{"compound": "rock-salt PbSe", "space_group": "Fm-3m", "system": "I substitutional on Se (I(Se))", "method": "DD-RSH-CAM + a hydrogenic model with r2SCAN's band mass", "remark": "spin-orbit coupling matters here, and is left out; this method missed its lab check", "E(0/+) - E_VBM [eV]": 0.54, "E_CBM - E(0/+) [eV]": 0.00}
{"compound": "N dangling bond (backed by two Si) with O in place of the N near the interface of Si3N4 on the polar faces of Al0.25Ga0.75N", "system": "interface 2, Al0.25Ga0.75N (000-1) (N face)/amorphous Si3N4, d = 1.8 Å into the Si3N4", "method": "TASK", "remark": "one site in one model; the defect moves or rebonds away from this site; the same calculation in HSE06 missed its lab check", "ε(0/-2) − E_VBM, Al0.25Ga0.75N [eV]": 3.38}
{"compound": "COOH adsorbed on Ru(0001) precovered with 3.1 Me-amd per nm²", "system": "1.59 nm² cell, Me-amd: N,N'-dimethylacetamidinate", "method": "r2SCAN+rVV10//rev-vdW-DF2", "remark": "the same calculation in rev-vdW-DF2 missed its lab check on clean surfaces; the clean surface's cell may differ in width", "E_ads − E_ads(clean surface), positive if weaker [eV]": 0.14}
{"compound": "Rh(110) with one top-layer Rh atom replaced by Pd", "method": "RPBE on rescaled rev-vdW-DF2 geometries", "remark": "the same calculation in rev-vdW-DF2 missed its lab check on pure metals", "reaction energy ΔE for host + Pd(s) → Pd-substituted host + Rh(s) [eV]": -0.32, "E_segr from a like site at 5.2 Å depth to this site (negative if exothermic) [eV]": -0.61}
{"compound": "polar orthorhombic (Pca21) Hf0.5Zr0.5O2 with La on 6.25% of the cation sites and W on 3.12% of the cation sites", "system": "zero pressure, single Zr15Hf14La2WO64 SQS realization, uniform (no nucleation or domain walls) switching through the tetragonal phase", "method": "DFT (LDA)", "remark": "not checked against measurements", "energy barrier to polarisation reversal, ΔEb [meV per formula unit]": 50.9, "energy of the switched state relative to the initial state, with the dopant sites unchanged [meV per formula unit]": -9.6, "spontaneous polarization Ps (half the switched charge along c) [μC cm⁻²]": 53.7}
{"compound": "Si2N2O", "space_group": "Cmc2_1", "system": "Bi substitutional on Si (Bi(Si)), charge 0, spin 1/2, about C1 symmetry, nucleus: Si with 1 O at 1.63 Å and 3 N at 1.72 to 1.73 Å, 1.63 Å from the atom with the most spin", "method": "PBEsol on HSE06 geometries", "remark": "the isotropic part lacks core polarization", "²⁹Si a_iso [MHz]": 13.0, "axial component b of the ²⁹Si hyperfine tensor (A∥ = a + 2b) [MHz]": -0.91}
{"compound": "the reaction SiHCl3* → SiCl3* + H* on Si-terminated TaSi2(10-12) precovered with 17.7 Ta per nm²", "system": "1.53 nm² cell", "method": "harmonic transition-state theory on r2SCAN+rVV10//rev-vdW-DF2", "remark": "the same calculation in rev-vdW-DF2 missed its lab check on clean surfaces' barriers; an adsorbed state may be short-lived; it may split as it lands; the layer has a lower arrangement that the search missed; the surface itself rearranges; the path may rise further; only an estimate, as no saddle converged; may be too fast, as any rise to the separated fragments isn't counted", "log10 of the forward rate coefficient in s⁻¹ at 200 °C": 9.7, "log10 of the forward rate coefficient in s⁻¹ at 300 °C": 10.1, "log10 of the forward rate coefficient in s⁻¹ at 400 °C": 10.4}
{"compound": "bare Mo(110) surface", "system": "band of the symmetric Mo-N stretch of N bonded to two C and two Mo (mixed with the motion of the slab's own bonds; one mode per cell) at the reacting site before the step NMe2* + H* → HNMe2 (earlier: HNMe2 dissociates at a bond to H), lateral cell size 1.1 nm²", "method": "DFT (PBEsol)", "mean internuclear distance r of the bonds taking part in the stretch [Å]": 2.181}
{"compound": "bare Cu(111) surface", "system": "one impact of a neutral 50 eV Ar atom, incident axis tilted 55° from the surface normal, two top-layer Cu atoms 1.03 and 1.82 Å off axis, slab T = 0 K, depth from the top host atom (+ below, − above)", "method": "r2SCAN molecular dynamics", "remark": "one trajectory, not a mean", "E_kin of the slab at 0.8 fs [eV]": 0.00, "E_kin of the slab at 5 fs [eV]": 0.00, "E_kin of the slab at 9.2 fs [eV]": 0.00, "E_kin of the slab at 13.4 fs [eV]": 0.00, "E_kin of the slab at 17.6 fs [eV]": 0.00, "E_kin of the slab at 21.8 fs [eV]": 0.01}
{"compound": "gas-phase adduct of MoI4 with Si2H6 preceding oxidative addition to form Mo(SiH3)2I4", "system": "total spin 1", "method": "r2SCAN-D4//ωB97X-D3(BJ)", "remark": "not checked against measurements", "enthalpy at 298 K with respect to the infinitely separated reactants [kJ mol⁻¹]": -3.9}
{"compound": "the aqueous cleavage of the Si-C bond of Si(OH)3-CH3 (a cluster model of a low-k organosilicate) by HF", "system": "no further explicit waters, etchant at 1 mol/L, associative path", "method": "r2SCAN-D4/SMD//B3LYP-D4", "remark": "this method missed its lab check", "Gibbs energy of activation at 25 °C taken as the largest increase from the reactants or any preceding minimum [kJ mol⁻¹]": 140.5, "log10 of the reaction rate per bond in 1/s from the Eyring equation at 25 °C with 1 M etchant": -11.8}
{"compound": "Si", "space_group": "Fd-3m", "system": "ordered alloy with nitrogen at a site fraction x = 1/16 on the silicon sublattice, cell formula Si15N, SG R3m, charge 0, tensile axis [111], other σij = 0", "method": "DFT (r2SCAN)", "remark": "run without spin, though a magnetic state lies lower at the highest stress; the cell distorts with no load, and only one orientation of that was followed", "lateral strain ε_lat parallel to [1-10] at 1% axial extension [%]": -0.1, "lateral strain ε_lat parallel to [1-10] at 2.5% axial extension [%]": -0.4, "lateral strain ε_lat parallel to [1-10] at 5% axial extension [%]": -0.7, "lateral strain ε_lat parallel to [1-10] at 7.5% axial extension [%]": -0.9, "lateral strain ε_lat parallel to [1-10] at 10% axial extension [%]": -1.2, "lateral strain ε_lat parallel to [1-10] at 12.5% axial extension [%]": -1.3}